Computed values

With optPBE-vdW, we obtain for RbSnInBr6 (#149) a formation energy per atom of -1.3 eV/atom.

Calculations on HfSe2Br2 (C2/m) with vdW-DF-cx (remark: doubtful: it includes the strain energy of another functional's geometry) yield a formation energy per atom of -1.3 eV/atom.

Calculations on In2Ga4SbP5 (Cm) with PET-OMAD-S (machine-learned potential) yield a formation energy per atom of -0.3 eV/atom.

With BEEF-vdW, we obtain for Ca2SrTi2O7 (#139) a formation energy per atom of -3.2 eV/atom.

Calculations on Re2S3Te (Pm) with optPBE-vdW yield a formation energy per atom of -0.3 eV/atom.

Calculations on TaNbAgNi (#99) with AM05 yield a formation energy per atom of 0.1 eV/atom.

With r2SCAN meta-GGA, we obtain for ScAlSi (#139) a formation energy per atom of -0.6 eV/atom.

With r2SCAN+rVV10, we obtain for Sn2S2SeTe (P3m1) a formation energy per atom of -0.4 eV/atom.

Calculations on BaLa (#164) with r2SCAN meta-GGA yield a formation energy per atom of 0.1 eV/atom.

With PET-OMat-S (machine-learned potential), we obtain for Hf3TaNb2Au2 (#107) a formation energy per atom of -0.2 eV/atom.

Calculations on Al2GaAs3 (R3) with DFT-LDA yield a formation energy per atom of -0.4 eV/atom.

Calculations on La2TaNb3Au4 (#21) with r2SCAN meta-GGA yield a formation energy per atom of -0.2 eV/atom.

With HSE06 hybrid DFT, we obtain for LiSr2AsO (#123) a formation energy per atom of -1.8 eV/atom.

Calculations on Mo4S3Se2Te3 (#156) with rVV10 yield a formation energy per atom of -0.5 eV/atom.

Calculations on AuSbSn (P4/nmm) with vdW-DF-C09 yield a formation energy per atom of 0.1 eV/atom.

Calculations on Ir4Tl4AlB (#12) with DFT-LDA yield a formation energy per atom of 0.0 eV/atom.